First-principles data

Ru(0001), with a quarter layer of O in hcp hollows (2×2), Sn atom (bonded to O of the surface) of reacted SnCl4 (split into Cl3Sn (on O and Ru) and Cl (on Ru)), coverage 0.99 per nm² by r2SCAN+rVV10 (remark: other products may be lower) => tin–oxygen bond distance to the surface 2.06 Å, vertical position with respect to the top non-H surface atom prior to adsorption 2.0 Å